DFT results

| crystal | symmetry | method | magnetic moment [μB/atom] |
|---|---|---|---|
| La4Y3Pd3 | P6_3mc | PBE | 0.0 |
| ScPd | Pm-3m | r²SCAN | 0.0 |
| Mg(BF4)2 | P-3m1 | r2SCAN+rVV10 | 0.0 |
| ScMgAl2B2C2 | P3m1 | r²SCAN | 0.0 |